Calculated properties

According to DFT (PBEsol), L12 Pd3Sc has a compression modulus of 169 GPa. At the DFT (PBE) level, Y5Si3C in P63/mcm (+1.2% uniaxial strain along [1-100]) shows a strain energy of 1.182 meV per atom and a uniaxial stress (tension positive) of 1.516 GPa. At the r2SCAN+rVV10 level, rhombohedral zirconium monobromide in #166 ((0001) in-plane biaxial strain of +1.6%) shows an average Fermi velocity of 1.655 10⁵ m/s. Experiment gives Si0.5Ge0.5 (alloy, amorphous) an optical gap of 1.43 eV (film, hydrogenated a-Si,Ge:H, about 50 at.% Ge, magnetron sputtered, Tauc plot). At the PBE0@PBE level, orthorhombic ordered Si0.5Ge0.5 in #25 ((001) in-plane biaxial strain of +1.6%) shows a theoretical VBM–CBM gap of 1.39 eV. At the AM05 level, rhombohedral NbWC2 in #166 (in the CrNbC2 lattice) shows a DOS within ~0.2 eV of EF of 0.400 states/eV per atom and an average Fermi velocity of 7.251 10⁵ m/s. According to MACE-MPA-0 (machine-learned potential), monoclinic Ni2Co5Fe7 in #10 (remark: without LO-TO splitting) has a highest Γ-point phonon frequency of 257 cm-1. At the Stillinger-Weber (force field) level, tetragonal ordered HgS0.5Te0.5 in #115 ((001) in-plane biaxial strain of -0.5%) shows an atomic volume of 29.0 Å³/atom. At the PBE+D3(BJ) level, monoclinic ZnMnAsCl in #8 shows an atomic volume of 23.4 Å³/atom. At the B3LYP level, trigonal Hf3S4Se2 in #164 (P-3m1 configuration, 33% heteroatomic pairs) shows a theoretical direct gap Eg,dir of 2.536 eV. According to PET-OMAD-S (machine-learned potential), LiC in Immm (-2.25% biaxial strain in the (100) plane, other dimensions held) has a strain energy of 5.552 meV per atom and an avg. in-plane stress (+ = tension) of -3.616 GPa. At the rev-vdW-DF2 level, cubic ruthenium(VIII) oxide (at 2 GPa) shows an atomic volume of 13.7 Å³/atom. At the DFT (PBEsol) level, orthorhombic NiCoFe2 in #47 ((100) in-plane biaxial strain of +2%) shows a net magnetization of 1.81 μB/atom.